| crystal | symmetry | theory | result |
|---|---|---|---|
| AgIn2AsS2 | Cc | r²SCAN+rVV10 | mean atomic volume 25.6 Å³/atom |
| rhombohedral In17PtSe27 | R3, rhombohedral | r²SCAN+rVV10 | modulus of rigidity 17 GPa; Young modulus 43 GPa |